Task: estimate the r2SCAN result for ZrTiSi in P4/nmm.
Answer: energy of formation -0.83 eV per atom

Task: estimate the r²SCAN+U result for Gd3Fe4CmO12 in Pm.
Answer: volume 11.6 Å³ per atom

Q: What does r²SCAN+SOC give for BaReO$_{4}$F in C2/m, No. 12?
A: The r2SCAN gap with the coupling is 4.35 eV.

Q: What does r²SCAN+rVV10 give for C$_{16}$H$_{28}$Cl$_{2}$Pt in P$\bar{1}$, No. 2?
A: The energy of formation is -0.16 eV per atom.

Task: estimate the r2SCAN result for La$_{3}$Ir$_{8}$Sn in R3m, No. 160.
Answer: states at the Fermi level per eV per atom of its element (La 5d) 0.33, states at the Fermi level per eV per atom of its element (La 4f) 0.061, states at the Fermi level per eV per atom of its element (Ir 5d) 1.20, states at the Fermi level per eV per atom of its element (Sn 5s) 0.074 and states at the Fermi level per eV per atom of its element (Sn 5p) 0.19

Q: What does r2SCAN give for YSc$_{2}$MgPt$_{2}$ in P$\bar{3}$m1, No. 164?
A: The interband ε2 (0.5 eV) is 58, the interband ε2 (0.75 eV) is 40, the interband ε2 (1 eV) is 34, the interband ε2 (1.25 eV) is 23, the interband ε2 (1.5 eV) is 23 and the interband ε2 (2 eV) is 12.

Task: estimate the r2SCAN result for Ag$_{4}$Au$_{3}$Ga in Immm, No. 71.
Answer: energy of formation -0.03 eV per atom

Q: What does r2SCAN give for CaAg$_{2}$SbS$_{4}$ in I$\bar{4}$m2, No. 119?
A: The colour CIELAB (L*) is 61, the colour CIELAB (a*) is 1, the colour CIELAB (b*) is -6 and the colour CIELAB (C*) is 7.

Q: What does r²SCAN+rVV10 give for C$_{12}$H$_{10}$Hg in P2$_{1}$/c, No. 14?
A: The nearest neighbours (C–H) is 1.08 Å, the nearest neighbours (C–C) is 1.39 Å and the nearest neighbours (Hg–C) is 2.09 Å.

Q: What does r2SCAN give for La$_{2}$PdAu$_{3}$As$_{4}$ in P$\bar{4}$m2, No. 115?
A: The mean interband ε2 from 800 to 2500 nm is 30.

Task: estimate the r2SCAN result for Zr$_{2}$Ni$_{9}$Sn in P4/mmm, No. 123.
Answer: mean Bader basin volume (Zr) 12.0 Å³, mean Bader basin volume (Ni) 12.6 Å³ and mean Bader basin volume (Sn) 14.9 Å³

Q: What does r2SCAN give for SrLaAlO$_{4}$ in I4mm, No. 107?
A: The electron density of states mass is 0.70 m_e, the effective density of conduction states at 300 K is 1.5e+19 per cm³, the distance to the next conduction band is 1.64 eV, the hole mass is 1.9 m_e, the hole density of states mass is 6.2 m_e and the effective density of valence states at 300 K is 3.9e+20 per cm³.